Computed values

| Compound | Space group | System | Method | Density of states N(E) averaged over approximately E_F ± 0.2 eV [states/eV per atom] |
|---|---|---|---|---|
| WC-type NbN | #187 | (112̄0) surface plane, 8.8 Å slab | rev-vdW-DF2 | 0.564 |